When a neutral Ba vacancy in Ba2FeNbO6 in P4/mmm (30-atom cell, from the pure elements) is calculated with PBEsol (remark: not the ground state), the formation energy E_f is 6.44 eV.
We ran r2SCAN+SOC on a neutral Nb-on-Al antisite in TiNbRu4Al2 in R-3m (32-atom cell, from the pure elements) (remark: doubtful: it includes the strain energy of another functional's geometry) and found that its formation energy E_f is 0.61 eV.
When a neutral Zr antisite on the Ti site (Zr_Ti) in ordered Zr0.5Ti0.5S2 in P-3m1 (24-atom cell, from the pure elements) is calculated with SevenNet-l3i5 (machine-learned potential) (remark: doubtful: it includes the strain energy of another functional's geometry), the formation energy E_f is -0.48 eV.
We ran MACE-MPA-0 (machine-learned potential) on a neutral missing As atom (v_As) (site 4 of 6) in GaB5As6 in Cm (36-atom cell, from the pure elements) and found that its formation energy E_f is 3.04 eV.